Simulation summary

| compound | symmetry | system | theory | electronic DOS in a window of about ±0.2 eV centered on the Fermi energy [states/eV per atom] |
|---|---|---|---|---|
| orthorhombic Ge2 Ir1 Pt1(010) | Pmc2_1 | 12.5-Å-thick slab | GGA-PBE | 0.232 |